Np<sub>2</sub>C (R-3m, no. 166), no spin / r2SCAN+rVV10 / formation energy: 0.07 eV per atom
InHf<sub>2</sub>NbO<sub>8</sub> (P1, no. 1) / r2SCANh / formation energy: -3.13 eV per atom
BaBe2TiO5 (R3m) / r²SCAN / formation energy: -3.11 eV per atom
YbSiH<sub>6</sub> (C2/c, no. 15) / GGA-PBE / formation energy: -0.14 eV per atom
C11b molybdenum disilicide / r²SCAN / formation energy: -0.47 eV per atom [expt.: formation enthalpy -31 kcal/mol (298 K)]
Ta<sub>3</sub>S<sub>4</sub> (P-3m1, no. 164) / r2SCAN+rVV10 / formation energy: -1.12 eV per atom
YCoC (P4<sub>2</sub>/mmc, no. 131) / r²SCAN / formation energy: -0.37 eV per atom
Rb<sub>4</sub>RuO<sub>5</sub> (C2, no. 5) / HSE06 / formation energy: -1.25 eV per atom
KBe<sub>2</sub>AlF<sub>8</sub> (C2/m, no. 12) / r²SCAN / formation energy: -3.57 eV per atom
KCd(NO<sub>2</sub>)<sub>3</sub> (R3, no. 146) / r²SCAN / formation energy: -0.70 eV per atom
La<sub>2</sub>NH<sub>3</sub> (P-3m1, no. 164) / r2SCANh / formation energy: -1.02 eV per atom
CsMo2F7 (P4/nbm) / r²SCAN / formation energy: -2.72 eV per atom
cubic Laves phase PrPt<sub>2</sub> / r²SCAN / formation energy: -1.12 eV per atom
Cu<sub>2</sub>GaAlSe<sub>4</sub> (Pmn2<sub>1</sub>, no. 31), no spin / r²SCAN / formation energy: -0.65 eV per atom
ZrPtGe (Pnma) / GGA-PBE / formation energy: -0.99 eV per atom
Li<sub>2</sub>FeGaO<sub>4</sub> (Pc, no. 7) / r2SCAN+U / formation energy: -2.09 eV per atom
ScBeC2 (Amm2) / r²SCAN / formation energy: -0.23 eV per atom
B2 TbZn / GGA-PBE / formation energy: -0.34 eV per atom
W<sub>3</sub>MoTcN<sub>3</sub> (P3m1, no. 156) / r²SCAN / formation energy: -0.33 eV per atom
Zr<sub>2</sub>ON<sub>2</sub> (Fddd, no. 70) / r²SCAN / formation energy: -2.22 eV per atom
CsPbLuF<sub>6</sub> (P2<sub>1</sub>, no. 4) / GGA-PBE / formation energy: -3.17 eV per atom
Cu<sub>2</sub>ZnAl<sub>2</sub>Te<sub>5</sub> (C2, no. 5) / r²SCAN / formation energy: -0.44 eV per atom
PtHgGa (P4/nmm) / r²SCAN / formation energy: -0.37 eV per atom
Gd<sub>6</sub>O<sub>7</sub>NF (Cm, no. 8) / r²SCAN / formation energy: -3.48 eV per atom
Eu<sub>2</sub>Bi<sub>2</sub>Te<sub>2</sub>S<sub>3</sub> (P-3m1, no. 164) / r2SCAN+rVV10 / formation energy: -1.28 eV per atom
Mg4CdTe5 (R3m) / r²SCAN / formation energy: -0.96 eV per atom
Ba<sub>2</sub>NiCoO<sub>5</sub> (C2, no. 5) / r²SCAN / formation energy: -1.95 eV per atom
CsAs<sub>3</sub>F<sub>10</sub> (P2<sub>1</sub>, no. 4) / r²SCAN / formation energy: -2.41 eV per atom
Ti<sub>2</sub>SiO<sub>6</sub> (P4<sub>2</sub>/mnm, no. 136) / GGA-PBE / formation energy: -2.83 eV per atom
KCu<sub>4</sub>Se<sub>3</sub> (P4/mmm, no. 123) / r²SCAN / formation energy: -0.45 eV per atom
LiCaMnH<sub>8</sub> (I-4, no. 82) / r²SCAN / formation energy: -0.29 eV per atom
Lu<sub>2</sub>Co<sub>3</sub>OsSi<sub>4</sub> (P-4m2, no. 115) / r²SCAN / formation energy: -0.74 eV per atom